Simulation summary

1. slab of Ge(111) whose top-layer atoms are each capped with one H, etch step (*Ge)GeF3 + H2O(g) → *GeH + GeF3(OH)(g) (H2O breaking the last Ge-Ge back bond), 1.25 nm² cell: r²SCAN+rVV10 (remark: this method missed its lab check on barriers) reaction barrier measured from the adsorbed initial state 2.18 eV, E(TS) − E(separated reactants) 1.79 eV, reverse activation barrier with respect to the adsorbed final state 1.40 eV, ΔE_overall (maximum of later-state minus earlier-state energy, incl. desorption) 2.18 eV
2. otherwise clean AlAs(110), reaction Ga(CH3)2* → GaCH3* + CH3* (decomposition of an adsorbed fragment; the group's CH3 moves to a surface Al atom that is three or more bonds from its site, and its Ga atom bonds to a surface As atom that is two bonds from its site) at two bonded surface atoms (Al-CH3 and As-Ga(CH3)2), 1.36 nm² cell: HSE06-D3(BJ)//r²SCAN+rVV10 (remark: r2SCAN+rVV10 missed its lab check on barriers) barrier height 0.77 eV, barrier for the reverse reaction 0.28 eV
3. Re(0001) surface, no adsorbates or surface termination groups, reaction WCl5 → WCl4* + Cl* (dissociative adsorption), 1.05 nm² cell: RPBE//r²SCAN+rVV10 (remark: r2SCAN+rVV10 missed its lab check on barriers; a barrierless path may exist; a lower path may exist) activation energy with respect to the adsorbed reactant 0.05 eV, apparent activation energy (TS relative to the separated reactants) -2.30 eV, barrier for the reverse reaction 0.01 eV
4. Si(100)-(2×1), with one H on each dimer atom, reaction Si-H* + MgCp2 → Si-C5H5* + MgH(C5H5) (ligand's swap with surface hydrogen), 1.18 nm² cell: rev-vdW-DF2//r²SCAN+rVV10 (remark: not checked against measurements) ΔE‡ relative to the adsorbed reactants 1.47 eV, ΔE‡ relative to separated reactants 0.96 eV, reverse activation barrier Ea,r with respect to the adsorbed products 0.22 eV, effective activation barrier E_eff (maximum height of any state above any preceding state, desorption included) 1.49 eV
5. (2×1) Si₀.₅Ge₀.₅(100) with one hydrogen atom chemisorbed on each atom of the surface dimers, etch step (*Ge)2(*SiH)Ge• + CHF3(g) → (*Ge)2(*SiH)GeF + CHF2(g) (the dangling bond taking F from CHF3), 1.22 nm² cell: HSE06-D3(BJ)//r²SCAN+rVV10 (remark: this method missed its lab check on barriers; one random arrangement of the alloy; semilocal DFT tends to lower or remove radicals' barriers) reaction barrier measured from the adsorbed initial state 1.69 eV, E(TS) − E(separated reactants) 1.51 eV, reverse activation barrier with respect to the adsorbed final state 0.97 eV, ΔE_overall (maximum of later-state minus earlier-state energy, incl. desorption) 1.69 eV
6. β-Si3N4(0001) with 6.0 Si-H and 6.0 NH per nm², etch step (*N)2(*NH)SiH + HF(g) + HF(g) → (*N)2(*NH)SiF + HF(g) + H2(g) (HF replacing H, with a second HF as the proton's relay), 1.50 nm² cell: RPBE//r²SCAN+rVV10 (remark: r2SCAN+rVV10 missed its lab check on barriers) reaction barrier measured from the adsorbed initial state 1.80 eV, E(TS) − E(separated reactants) 1.27 eV, reverse activation barrier with respect to the adsorbed final state 2.68 eV
7. clean GaP(001)-2×4 with mixed dimers, reaction AsH2C(CH3)3(g) → AsHC(CH3)3* + H* (dissociative adsorption; AsHC(CH3)3 goes to the Ga atom and H to the P atom) at the two atoms of one dimer (bare Ga and bare P), 2.36 nm² cell: RPBE//r²SCAN+rVV10 (remark: r2SCAN+rVV10 missed its lab check on barriers) ΔE‡ relative to the adsorbed reactants 0.76 eV, ΔE‡ relative to separated reactants 0.55 eV, activation energy of the backward reaction 1.02 eV
8. α-cristobalite SiO₂(101) surface with 4.9 single silanols/nm², etch step (*O)3Si(CH3) + OH(g) → (*O)3Si(CH2•) + H2O(g) (OH• taking H), 1.63 nm² cell: rev-vdW-DF2//r²SCAN+rVV10 (remark: r2SCAN+rVV10 missed its lab check on barriers; a barrierless path may exist; semilocal DFT tends to lower or remove radicals' barriers) reaction barrier measured from the adsorbed initial state -0.07 eV, E(TS) − E(separated reactants) -0.68 eV, reverse activation barrier with respect to the adsorbed final state 0.70 eV, ΔE_overall (maximum of later-state minus earlier-state energy, incl. desorption) 0.61 eV
9. InN(101̄0) surface without adsorbates, reaction Al(CH3)3(g) → Al(CH3)2* + CH3* (dissociative adsorption; Al(CH3)2 goes to the N atom and CH3 to the In atom) at two top atoms that face each other across a trough (bare In and bare N), 1.61 nm² cell: r²SCAN+rVV10 (remark: this method missed its lab check on barriers) activation energy with respect to the adsorbed reactant 0.01 eV, apparent activation energy (TS relative to the separated reactants) -2.53 eV, barrier for the reverse reaction 0.01 eV, max(Ej − Ei) over all states i and later states j of the reaction path 0.01 eV
10. hydrogenated amorphous silicon, with 10% H (modelled as H12Si108), reaction Si-H + NH3 → Si-NH2 + H2 of one molecule with one Si-H bond, at the bond with the lowest transition state found: rev-vdW-DF2 on r²SCAN+rVV10 geometries (remark: barely checked against measurements; a learned potential made the glass; probably about 0.2 eV too low, to judge by coupled cluster on molecules) energy barrier relative to the most stable pre-reaction complex at the bond 0.55 eV
11. clean InAs(001)-(2×4)β2, reaction Zn(C2H5)2(g) → ZnC2H5* + C2H5* (dissociative adsorption; ZnC2H5 goes to the As atom and C2H5 to the In atom) at a threefold atom at the trench's edge and the dimer atom that it bears (bare In and bare As), 2.96 nm² cell: r²SCAN+rVV10 (remark: this method missed its lab check on barriers) activation energy with respect to the adsorbed reactant 0.38 eV, apparent activation energy (TS relative to the separated reactants) -0.70 eV, barrier for the reverse reaction 0.51 eV, max(Ej − Ei) over all states i and later states j of the reaction path 0.38 eV
12. hydroxylated wurtzite ZnO(0001), with 5.6 bridging OH per nm², reaction O-H* + InCp → O-In* + CpH (first ligand exchange), 1.08 nm² cell: HSE06-D3(BJ)//r²SCAN+rVV10 (remark: r2SCAN+rVV10 missed its lab check on barriers; the polar slab has an unscreened field) activation energy with respect to the adsorbed reactant 1.38 eV, apparent activation energy (TS relative to the separated reactants) -0.13 eV, Eb,rev referenced to the adsorbed products 0.40 eV, ΔE‡_overall, largest rise from any state to a subsequent one, desorption step included 1.48 eV
13. bare Ta(110), reaction NH3 → NH2* + H* (dissociative adsorption), 1.23 nm² cell: RPBE//r²SCAN+rVV10 (remark: r2SCAN+rVV10 missed its lab check on barriers) activation energy with respect to the adsorbed reactant 0.91 eV, apparent activation energy (TS relative to the separated reactants) 0.19 eV, barrier for the reverse reaction 1.90 eV
14. ZrF₄(100) in the β phase, ligand transfer F* + SOCl2 → Cl* + SOFCl, which hands Cl to a top Zr atom (originally bonded to 6 F), 1.54 nm² cell: HSE06-D3(BJ)//r²SCAN+rVV10 (remark: r2SCAN+rVV10 missed its lab check on barriers; a higher saddle may lie on the way; a lower path may exist) reaction barrier with respect to the adsorbed reactant 1.35 eV, energy of the transition state relative to the isolated reactants 0.32 eV, reverse barrier height referenced to the adsorbed products 0.45 eV, max_(i<j) (Ej − Ei) along the reaction path, including desorption 1.35 eV
15. amorphous GeSe, reaction Ge-Ge + NH3 → Ge-NH2 + H-Ge of one molecule with one Ge-Ge bond, mean over 3 typical bonds: r²SCAN+rVV10 (remark: barely checked against measurements; a learned potential made the glass; probably about 0.2 eV too low, to judge by coupled cluster on molecules; many such bonds gave no path; at some sites the attacked bond doesn't fully break; at some sites it includes the molecule's move from another atom, where it may react more easily) energy barrier relative to the most stable pre-reaction complex at the bond 2.00 eV
16. H-covered 4H-SiC(0001), reaction SiH4(g) + H* → SiH3* + H2(g) (exchange with a surface group; the molecule's Si atom gives one of its own H atoms to the leaving group, and takes the surface's) at a surface Si atom, 0.98 nm² cell: ωB97M-V//r²SCAN+rVV10 (remark: not checked against measurements) activation energy with respect to the adsorbed reactant 2.51 eV, apparent activation energy (TS relative to the separated reactants) 2.34 eV, ΔE‡_overall, largest rise from any state to a subsequent one, desorption step included 2.51 eV
17. alpha-AlF₃ (011̄2) slab with one surplus AlF₃ formula unit on the surface, ligand transfer F* + Hhfac → hfac* + HF, which hands hfac to the added Al atom (originally bonded to 5 F), 1.92 nm² cell: ωB97M-V//r²SCAN+rVV10 (remark: r2SCAN+rVV10 missed its lab check on barriers; a higher saddle may lie on the way; a lower path may exist; the barrier may be largely the molecule's release from another site) reaction barrier with respect to the adsorbed reactant 2.11 eV, energy of the transition state relative to the isolated reactants 0.34 eV, reverse barrier height referenced to the adsorbed products 0.16 eV
18. LaF₃ surface with (0001) orientation, ligand transfer F* + TiCl4 → Cl* + TiFCl3, which hands Cl to a top La atom (originally bonded to 9 F; already with 1 Cl in place of as many F), 1.33 nm² cell: ωB97M-V//r²SCAN+rVV10 (remark: r2SCAN+rVV10 missed its lab check on barriers; a lower path may exist; other bonds change too) reaction barrier with respect to the adsorbed reactant 0.38 eV, energy of the transition state relative to the isolated reactants -0.92 eV, reverse barrier height referenced to the adsorbed products 0.78 eV, max_(i<j) (Ej − Ei) along the reaction path, including desorption 1.29 eV
19. a-La₂O₃, reaction La-O + NH3 → La-NH2 + H-O of one molecule with one La-O bond, at one 2.46 Å bond picked as typical, with the attacked La bonded to 7 O, and the leaving O to 4 La at angles of 104°, 106° and 135° to the bond: PBE0-D3(BJ) on r²SCAN+rVV10 geometries (remark: barely checked against measurements; a learned potential made the glass; other bonds change too; probably about 0.2 eV too low, to judge by coupled cluster on molecules; the search is unsure in glasses with a metal; includes the molecule's move from another atom, where it may react more easily; the attacked bond doesn't fully break) energy barrier relative to the most stable pre-reaction complex at the bond 1.22 eV
20. OH-terminated amorphous InGaZnO₄ (6.9 OH/nm²), reaction O-SnBr3* + H2O → O-SnBr2(OH)* + HBr (co-reactant's ligand exchange; following O-H* + SnBr4 → O-SnBr3* + HBr; the grafted Sn is bonded to three O of the surface), 1.16 nm² cell: HSE06-D3(BJ)//r²SCAN+rVV10 (remark: r2SCAN+rVV10 missed its lab check on barriers; a lower path may exist; one patch of a glass that a learned potential made; other bonds change too; the barrier may be largely the molecule's release from another site; the saddle may be that of another motion) activation energy with respect to the adsorbed reactant 1.70 eV, apparent activation energy (TS relative to the separated reactants) 0.56 eV, reverse activation energy from an intermediate 0.71 eV, ΔE‡_overall, largest rise from any state to a subsequent one, desorption step included 2.14 eV
21. F-terminated bixbyite In₂O₃(111) (3.4 F nm⁻²), ligand transfer F* + SiCl3(CH3) → Cl* + SiFCl2(CH3), which hands Cl to a top In atom (originally bonded to 3 O and 3 F), 1.78 nm² cell: HSE06-D3(BJ)//r²SCAN+rVV10 (remark: r2SCAN+rVV10 missed its lab check on barriers; the reagent may bind far more strongly at the surface's O) reaction barrier with respect to the adsorbed reactant 0.77 eV, max_(i<j) (Ej − Ei) along the reaction path, including desorption 0.77 eV
22. clean (110)-oriented InP surface, reaction Zn(C2H5)2(g) → ZnC2H5* + C2H5* (dissociative adsorption; ZnC2H5 goes to the P atom and C2H5 to the In atom) at two bonded surface atoms (bare In and bare P), 1.47 nm² cell: rev-vdW-DF2//r²SCAN+rVV10 (remark: r2SCAN+rVV10 missed its lab check on barriers; a lower path may exist) ΔE‡ relative to the adsorbed reactants 0.31 eV, ΔE‡ relative to separated reactants -0.49 eV, activation energy of the backward reaction 0.81 eV, overall barrier Eb (biggest climb from any state to a downstream state in the energy diagram) 0.31 eV
23. fluorinated rutile TiO2(110), with 5.2 terminal F and 5.2 bridging F per nm², etch step *TiF + *O + HF(g) + H2O(g) → *TiF-F + *O-H + H2O(g) (HF splitting its H-F bond over TiF and O, with H2O as the proton's relay), 1.15 nm² cell: r²SCAN+rVV10 (remark: not checked against measurements; a higher saddle may lie on the way; sensitive to the slab's thickness; the saddle covers only a later part of the step; the surface is metastable, as it has a lower form) reaction barrier with respect to the adsorbed reactant 0.82 eV, energy of the transition state relative to the isolated reactants -0.06 eV
24. hydroxylated monoclinic-phase HfO₂ (1̄11), OH site density 2.3 per nm² terminal plus 2.3 per nm² bridging, reaction O-ZnEt* + H2O → O-Zn(OH)* + C2H6 (co-reactant's ligand exchange; following O-H* + ZnEt2 → O-ZnEt* + C2H6; the grafted Zn is bonded to one O and one OH of the surface), 1.31 nm² cell: ωB97M-V//r²SCAN+rVV10 (remark: r2SCAN+rVV10 missed its lab check on barriers; a higher saddle may lie on the way) activation energy with respect to the adsorbed reactant 1.18 eV, apparent activation energy (TS relative to the separated reactants) -0.16 eV, Eb,rev referenced to the adsorbed products 1.39 eV